Calculated properties

Ca2CdIBr5 (space group Cm), -1.2% uniaxial strain along [010] | r2SCAN+D3(BJ) | elastic strain energy 0.574 meV atom⁻¹ | applied uniaxial stress (σ > 0 for tension) -0.468 GPa
Mg2C (space group Fm-3m), -1.5% biaxial strain in the (001) plane | PBEsol | elastic strain energy 6.197 meV atom⁻¹ | avg. in-plane stress (+ = tension) -4.552 GPa
CsPbCO$_{3}$F (space group #187), (0001)-plane biaxial strain: +0.5% | PBEsol | elastic strain energy 0.130 meV atom⁻¹ | avg. in-plane stress (+ = tension) 0.481 GPa
Ga$_{2}$S$_{2}$Te (space group #109), +1.5% biaxial strain in (110), no Poisson relaxation | PBEsol | elastic strain energy 2.181 meV atom⁻¹ | avg. in-plane stress (+ = tension) 0.894 GPa